Calculated properties

Q: What does HSE give for a neutral Au vacancy in AuInSn (space group P63mc) (24-atom cell, from the pure elements) (remark: doubtful: it includes the strain energy of another functional's geometry)?
A: The defect formation energy is 0.6 eV.

Q: What does PET-OMat-S (machine-learned potential) give for Ti2CrZn (space group P4/mmm)?
A: The lowest optical phonon at the zone centre (negative if imaginary) is 140.6 cm⁻¹.

Task: estimate the GGA-PBEsol result for Nb substituting for Al in Pt3Al (space group I4/mcm) (12.5% Nb).
Answer: density of states within about 0.4 eV of the Fermi level 0.523 states/eV per atom

Q: What does OFR2 give for rhombohedral Zr2Nb2C3 (space group R-3m, No. 166) (remark: doubtful: it includes the strain energy of another functional's geometry)?
A: The energy of formation is -0.7 eV per atom.

Q: What does rev-vdW-DF2 give for monoclinic TaMo10 (space group C2/m, No. 12)?
A: The density of states within about 0.4 eV of the Fermi level is 0.601 states/eV per atom.

Task: estimate the r²SCAN result for a neutral zinc-on-scandium antisite defect (ZnSc) in tetragonal ScZn2Ge (space group P4/mmm, No. 123) (32 atoms per supercell).
Answer: mean outward shift of the defect site's first shell of neighbours -0.059 Å and largest shift of a host atom 0.088 Å

Task: estimate the GGA-PBEsol result for a film, in (001) orientation, of ZrTa8Nb2 (roughly 7 angstroms thick, using the ordered phase's crystallographic axes, outermost tantalum atoms replaced by tungsten).
Answer: mean distance to the nearest neighbour 2.675 Å, height between the outermost atoms 5.879 Å and distance from a replaced site to the nearest atom of the rest of the film 2.610 Å

Q: What does AM05 give for orthorhombic Zr2VCN2 (space group Imm2, No. 44)?
A: The density of states within about 0.2 eV of the Fermi level is 0.488 states/eV per atom.

Task: estimate the HISS result for the (11-20) surface of trigonal Ba6Pd2Zn (space group P-31m, No. 162) (7.9 Å thick film).
Answer: density of states within about 0.2 eV of the Fermi level 0.727 states/eV per atom

Q: What does r²SCAN give for selenium on the bromine site (SeBr) in hexagonal NaIBr2 (space group P63/mmc, No. 194) (substituted fraction x = 1/16)?
A: The substitution energy is 1.6 eV.

Task: estimate the GGA-PBEsol result for the (110) surface of Pd4P (space group I41/a) (7.2 Å film).
Answer: density of states within about 0.2 eV of the Fermi level 0.502 states/eV per atom

Task: estimate the r²SCAN result for the neutral nitrogen vacancy (VN) (site 2 of 5) in rhombohedral Hf3ZrTiN5 (space group R3m, No. 160) (40 atoms per supercell).
Answer: mean outward shift of the defect site's first shell of neighbours 0.014 Å and largest shift of a host atom 0.045 Å